Calculated properties

Crystal	Space group	Functional	Result
KRb2Cs3I6	No. 12	r²SCAN+SOC	magnitude of the valence-band spin splitting 0.00 meV; spin-splitting parameter α of the valence band 0.00 eV Å; spin splitting of the conduction band 0.00 meV; linear spin-splitting coefficient of the conduction band 0.00 eV Å
ordered Ba0.5Ca0.5Pd	No. 166	DFT-r2SCAN	Fermi-level density of states 0.23 per eV per atom
ZnCe6Si2S14	No. 143	DFT-r2SCAN	EFG Vzz (Zn) 0.20 ×10²¹ V/m²; EFG asymmetry (Zn) 0.00; Zn quadrupolar coupling magnitude 0.591 MHz; maximum zinc nuclear quadrupole resonance (NQR) frequency 0.177 MHz
C11H11NO3S2	No. 2	r²SCAN+rVV10 shifted to the HSE06 gap	principal index of refraction at λ = 589 nm with vibration direction 40° from c 1.66; index of refraction at 35° to the a-axis for a wavelength of 589 nm 2.05; refractive index for 589 nm light polarised at an angle of 55° to the b-axis 2.53
Zn3Ni4Co	No. 123	DFT-r2SCAN	Fermi-level density of states 0.47 per eV per atom
Ni2Hf3Ge3	No. 63	DFT-r2SCAN	ε2 at 0.5 eV excluding the intraband (Drude) term 47; ε2 at 0.75 eV excluding the intraband (Drude) term 33; ε2 at 1 eV excluding the intraband (Drude) term 27; ε2 at 1.25 eV excluding the intraband (Drude) term 22; ε2 at 1.5 eV excluding the intraband (Drude) term 21; ε2 at 2 eV excluding the intraband (Drude) term 18
Rh2Y3Ge4	No. 12	DFT-r2SCAN	R at λ = 450 nm 46 %; R at λ = 550 nm 48 %; R at λ = 633 nm 48 %; R at λ = 650 nm 47 %
C9H12CuN2O7	No. 2	DFT-HSE06	max abs(m) in Cu atomic spheres 0.76 μB
La3O7As	No. 12	DFT-r2SCAN	energy separation between the two highest valence bands 0.00 eV
BiRhSr3	No. 12	DFT-HSE06	max abs(m) in Rh atomic spheres 0.37 μB
Rb2ThS4H2	No. 12	r²SCAN+rVV10 shifted to the HSE06 gap	photon energy hν at the 1 per micron onset of direct absorption 3.83 eV; calculated onset–gap separation (E_onset − E_gap) 0.39 eV; photon energy hν at the 10 per micron onset of direct absorption 4.00 eV; absorption coefficient at 589 nm from direct transitions 0.00 per μm; ideal solar cell efficiency for a 0.5 μm thick absorber with direct absorption only 0.3 %
SnSrCl4	No. 119	DFT-HSE06	calculated min. direct gap 2.72 eV; calculated band gap with SOC 2.52 eV; calculated smallest direct gap including spin–orbit coupling (SOC) 2.52 eV
C4H6AuClN2	No. 2	r²SCAN+rVV10	shortest C–H bond length 1.08 Å; shortest C–N bond length 1.33 Å; shortest Au–N bond length 2.00 Å; shortest Au–Cl bond length 2.28 Å
SnV3C	No. 63	DFT-r2SCAN	modulus of rigidity (G) 84.9 GPa; modulus of elasticity in tension 211 GPa; negative ratio of transverse to axial strain 0.24; density ρ 6.86 g/cm³; bulk modulus B 134 GPa; AU 0.30
EuCl2F	No. 15	DFT-r2SCAN	mean Bader atomic volume of europium 16.1 Å^3; mean Bader atomic volume of chlorine 27.9 Å^3; mean Bader atomic volume of fluorine 15.3 Å^3
Mg4CuAg3	P4/mmm	DFT-r2SCAN	ΔEf -0.17 eV/atom
Zn5NbZr6	No. 71	DFT-r2SCAN	number of electrons in occupied 4d states per Zr atom 3.4; centre of gravity of the occupied Zr 4d states with respect to the Fermi energy -1.48 eV; number of electrons in occupied 4d states per Nb atom 4.6; centre of gravity of the occupied Nb 4d states with respect to the Fermi energy -1.10 eV; number of electrons in occupied 3d states per Zn atom 9.9; centre of gravity of the occupied Zn 3d states with respect to the Fermi energy -7.07 eV
GdPu2H8	Immm	DFT-r2SCAN	mean Bader atomic volume of gadolinium 16.3 Å^3; mean Bader atomic volume of plutonium 19.3 Å^3; mean Bader atomic volume of hydrogen 7.1 Å^3
In4Bi3S10	No. 2	DFT-r2SCAN	stiffness coefficient c24 -9.1 GPa; stiffness coefficient c25 0.1 GPa; stiffness coefficient c26 0.0 GPa; stiffness coefficient c34 12.3 GPa; stiffness coefficient c35 0.1 GPa; stiffness coefficient c36 -0.2 GPa
NiZr2Ge2	No. 12	DFT-r2SCAN	R at λ = 450 nm 45 %; R at λ = 550 nm 48 %; R at λ = 633 nm 52 %; R at λ = 650 nm 52 %
Pd3NiLa2As4	No. 115	DFT-r2SCAN	ρλ along the worst axis 50.9 ×10⁻¹⁶ Ω m²
LiPm2IrO6	P21/c	DFT-r2SCAN	shortest Ir–O bond length 1.93 Å; shortest Li–O bond length 2.03 Å; shortest Pm–O bond length 2.33 Å
Au5Sr	No. 216	DFT-r2SCAN	ε2 at 3 eV excluding the intraband (Drude) term 9.4; ε2 at 5 eV excluding the intraband (Drude) term 4.4
V2NiSe4	No. 164	r²SCAN+rVV10	EFG Vzz (Ni) 1.65 ×10²¹ V/m²; EFG asymmetry (Ni) 0.00; Ni quadrupolar coupling magnitude 6.45 MHz; maximum nickel nuclear quadrupole resonance (NQR) frequency 3.22 MHz; EFG Vzz (V) 4.54 ×10²¹ V/m²; EFG asymmetry (V) 0.00